Simulation summary

compound & space group & method & result \\
\hline
Ga4 Ni1 Ru3 & Pmmm & r²SCAN & average atomic basin volume of nickel from Bader analysis 12.3 Å3; average atomic basin volume of ruthenium from Bader analysis 16.2 Å3; average atomic basin volume of gallium from Bader analysis 11.0 Å3 \\
Ag5 F12 Y2 & C2/m & r²SCAN & mean Bader effective charge QB of Ag 0.86 e; mean Bader effective charge QB of Y 2.39 e; mean Bader effective charge QB of F -0.76 e \\
Ge1 Pd1 Sr1 Zn2 & Imm2 & r²SCAN & average atomic basin volume of strontium from Bader analysis 18.8 Å3; average atomic basin volume of palladium from Bader analysis 22.5 Å3; average atomic basin volume of zinc from Bader analysis 17.8 Å3; average atomic basin volume of germanium from Bader analysis 22.6 Å3 \\
Ag1 Se1 Te2 & I4mm & r2SCAN+rVV10 & unscreened plasma frequency 5.52 eV; √⟨v_F²⟩ 10.8 ×10⁵ m/s; bulk resistivity × electron mean free path 19.8 ×10⁻¹⁶ Ω m²; lowest free-carrier plasma energy 2.86 eV; maximum plasma frequency 6.45 eV; figure of merit ρλ along the optimal transport axis 15.9 ×10⁻¹⁶ Ω m² \\